{"formula": "InGaZnO₄ with an amorphous structure", "case": "O atom (bonded to 3 In and 1 Zn; to 2 In, 1 Ga and 1 Zn without the defect; 2.05 Å from the defect) at an O vacancy (charge +2; the missing O was bonded to 3 In; nearest metals In at 2.1 Å, In at 2.2 Å, In at 2.2 Å, Zn at 3.0 Å and In at 3.2 Å)", "xc": "DFT-r2SCAN", "remark": "not checked against measurements; a learned potential made the glass; without the cell's charged background, about 0.2 eV higher per unit of positive charge; with the core hole its sign may differ", "O 1s binding energy shift in the initial-state approximation, relative to the O mean in the pristine film [eV]": 0.47, "change in the atom's initial-state O 1s binding energy on introducing the defect [eV]": 0.12}